Rb2MnPdCl6 [P4/mmm]
functional: r2SCAN+U+rVV10
average volume per atom: 25 Å3/atom

Cd3AsI3 [Cm]
functional: hybrid DFT (HSE06)
theoretical VBM–CBM gap: 1.7 eV